Calculated properties

| crystal | space group | case | functional | result |
|---|---|---|---|---|
| Ca2Si5N8 | Cc | evaluated at temperature T = 600 K | DFT-r2SCAN | lattice thermal conductivity (a) 4.0 W/(m K); lattice thermal conductivity (b) 2.9 W/(m K); lattice thermal conductivity (c) 4.2 W/(m K) |
| Ba3Al10TiO20 | C2/m | evaluated at temperature T = 600 K | DFT-r2SCAN | lattice thermal conductivity (a) 2.7 W/(m K); lattice thermal conductivity (b) 2.2 W/(m K); lattice thermal conductivity (c) 3.0 W/(m K) |
| La2Br5 | P2_1/m | evaluated at temperature T = 600 K | r2SCAN+rVV10 | lattice thermal conductivity 0.76 W/(m K); isotopically pure lattice thermal conductivity 0.76 W/(m K); lattice thermal conductivity in 100 nm grains 0.64 W/(m K); lattice thermal diffusivity 0.59 mm²/s; isochoric heat capacity 1.29 MJ/(m³ K); heat capacity weighted anharmonic linewidth percent of frequency 4.5 |
| orthorhombic SiP2 | Pnma | evaluated at temperature T = 600 K | r2SCAN+rVV10 | lattice thermal conductivity 17 W/(m K); isotopically pure lattice thermal conductivity 17 W/(m K); lattice thermal conductivity in 100 nm grains 9.6 W/(m K); lattice thermal diffusivity 8.9 mm²/s; isochoric heat capacity 1.90 MJ/(m³ K); heat capacity weighted anharmonic linewidth percent of frequency 0.92 |
| LiMnF4 | P2_1/c | evaluated at temperature T = 300 K | r2SCAN+U | lattice thermal conductivity (a) 2.5 W/(m K); lattice thermal conductivity (b) 2.8 W/(m K); lattice thermal conductivity (c) 3.5 W/(m K) |
| BaMn(SO4)2 | R-3 | evaluated at temperature T = 600 K | r2SCAN+U | lattice thermal conductivity (a) 1.3 W/(m K); lattice thermal conductivity (b) 1.3 W/(m K); lattice thermal conductivity (c) 1.0 W/(m K) |
| La2O2(SeO4) | C2/c | evaluated at temperature T = 600 K | DFT-r2SCAN | lattice thermal conductivity (a) 1.5 W/(m K); lattice thermal conductivity (b) 2.2 W/(m K); lattice thermal conductivity (c) 2.4 W/(m K) |
| In5P3S3 | Pmm2 | at 300 K | r2SCAN+rVV10 | lattice thermal conductivity 5.8 W/(m K); isotopically pure lattice thermal conductivity 5.8 W/(m K); lattice thermal conductivity in 100 nm grains 3.4 W/(m K); lattice thermal diffusivity 4.0 mm²/s; isochoric heat capacity 1.43 MJ/(m³ K); heat capacity weighted anharmonic linewidth percent of frequency 1.5 |
| Ba3CoNb2O9 | P-3m1 | at 600 K | r2SCAN+U | lattice thermal conductivity 2.6 W/(m K); isotopically pure lattice thermal conductivity 2.6 W/(m K); lattice thermal conductivity in 100 nm grains 2.3 W/(m K); lattice thermal diffusivity 0.92 mm²/s; isochoric heat capacity 2.85 MJ/(m³ K); heat capacity weighted anharmonic linewidth percent of frequency 5.0 |
| K3ScSb2O6 | P-3m1 | evaluated at temperature T = 300 K | DFT-r2SCAN | lattice thermal conductivity 3.1 W/(m K); isotopically pure lattice thermal conductivity 3.1 W/(m K); lattice thermal conductivity in 100 nm grains 2.5 W/(m K); lattice thermal diffusivity 1.6 mm²/s; isochoric heat capacity 2.00 MJ/(m³ K); heat capacity weighted anharmonic linewidth percent of frequency 3.3 |
| CaMg5As4 | P-3m1 | evaluated at temperature T = 300 K | DFT-r2SCAN | lattice thermal conductivity 2.3 W/(m K); isotopically pure lattice thermal conductivity 2.3 W/(m K); lattice thermal conductivity in 100 nm grains 1.7 W/(m K); lattice thermal diffusivity 1.3 mm²/s; isochoric heat capacity 1.73 MJ/(m³ K); heat capacity weighted anharmonic linewidth percent of frequency 3.0 |
| Ca2NbMoO6 | P2_1/c | evaluated at temperature T = 600 K | r2SCAN+U | lattice thermal conductivity 3.2 W/(m K); isotopically pure lattice thermal conductivity 3.2 W/(m K); lattice thermal conductivity in 100 nm grains 2.7 W/(m K); lattice thermal diffusivity 1.0 mm²/s; isochoric heat capacity 3.17 MJ/(m³ K); heat capacity weighted anharmonic linewidth percent of frequency 4.8 |
| CaZnOS | Pnma | evaluated at temperature T = 300 K | DFT-r2SCAN | lattice thermal conductivity 7.4 W/(m K); isotopically pure lattice thermal conductivity 7.6 W/(m K); lattice thermal conductivity in 100 nm grains 4.1 W/(m K); lattice thermal diffusivity 3.6 mm²/s; isochoric heat capacity 2.04 MJ/(m³ K); heat capacity weighted anharmonic linewidth percent of frequency 1.6 |
| SrBiSbO6 | P-31c | at 600 K | DFT-r2SCAN | lattice thermal conductivity (a) 4.0 W/(m K); lattice thermal conductivity (b) 4.0 W/(m K); lattice thermal conductivity (c) 1.8 W/(m K) |
| Zn2SeS | P-4m2 | at 600 K | DFT-r2SCAN | lattice thermal conductivity 8.3 W/(m K); isotopically pure lattice thermal conductivity 8.4 W/(m K); lattice thermal conductivity in 100 nm grains 4.2 W/(m K); lattice thermal diffusivity 4.3 mm²/s; isochoric heat capacity 1.92 MJ/(m³ K); heat capacity weighted anharmonic linewidth percent of frequency 3.4 |
| Ruddlesden-Popper SrLa2Al2O7 | - | evaluated at temperature T = 600 K | DFT-r2SCAN | lattice thermal conductivity (a) 4.7 W/(m K); lattice thermal conductivity (b) 4.7 W/(m K); lattice thermal conductivity (c) 3.6 W/(m K) |
| La3BeInS7 | P6_3 | evaluated at temperature T = 600 K | DFT-r2SCAN | lattice thermal conductivity 1.0 W/(m K); isotopically pure lattice thermal conductivity 1.0 W/(m K); lattice thermal conductivity in 100 nm grains 0.86 W/(m K); lattice thermal diffusivity 0.60 mm²/s; isochoric heat capacity 1.73 MJ/(m³ K); heat capacity weighted anharmonic linewidth percent of frequency 5.8 |
| Ba2CaTe3 | P-3m1 | evaluated at temperature T = 300 K | r2SCAN+rVV10 | lattice thermal conductivity (a) 3.7 W/(m K); lattice thermal conductivity (b) 3.7 W/(m K); lattice thermal conductivity (c) 4.4 W/(m K) |
| Zn2Ge2AsP3 | C2 | evaluated at temperature T = 600 K | DFT-r2SCAN | lattice thermal conductivity (a) 12 W/(m K); lattice thermal conductivity (b) 12 W/(m K); lattice thermal conductivity (c) 13 W/(m K) |
| Co2SiO4 | Pnma | evaluated at temperature T = 300 K | r2SCAN+U | lattice thermal conductivity 6.0 W/(m K); isotopically pure lattice thermal conductivity 6.0 W/(m K); lattice thermal conductivity in 100 nm grains 4.3 W/(m K); lattice thermal diffusivity 2.1 mm²/s; isochoric heat capacity 2.80 MJ/(m³ K); heat capacity weighted anharmonic linewidth percent of frequency 2.1 |
| MnO(SeO4) | C2/c | evaluated at temperature T = 300 K | r2SCAN+U | lattice thermal conductivity (a) 6.1 W/(m K); lattice thermal conductivity (b) 7.0 W/(m K); lattice thermal conductivity (c) 10 W/(m K) |
| Sr5Si2N6 | C2/c | at 600 K | DFT-r2SCAN | lattice thermal conductivity (a) 1.2 W/(m K); lattice thermal conductivity (b) 1.0 W/(m K); lattice thermal conductivity (c) 1.0 W/(m K) |
| Ba2CaWO6 | I4/m | evaluated at temperature T = 300 K | DFT-r2SCAN | lattice thermal conductivity (a) 1.5 W/(m K); lattice thermal conductivity (b) 1.5 W/(m K); lattice thermal conductivity (c) 1.5 W/(m K) |
| Cr2VS4 | C2/m | evaluated at temperature T = 300 K | DFT-r2SCAN | lattice thermal conductivity 14 W/(m K); isotopically pure lattice thermal conductivity 14 W/(m K); lattice thermal conductivity in 100 nm grains 8.1 W/(m K); lattice thermal diffusivity 6.6 mm²/s; isochoric heat capacity 2.17 MJ/(m³ K); heat capacity weighted anharmonic linewidth percent of frequency 0.61 |